Calculated properties

Zn₂AlNSe₂ [Cmc2₁, #36] was studied in GGA-PBEsol, where its lowest optical phonon at the zone centre (negative if imaginary) equals 69.59 cm⁻¹.

Cu₄ZnCdGe₂S₂Se₆ [Cm, #8] (at 1.5 GPa) was studied in HSE06 hybrid DFT, where its calculated band gap equals 1.15 eV.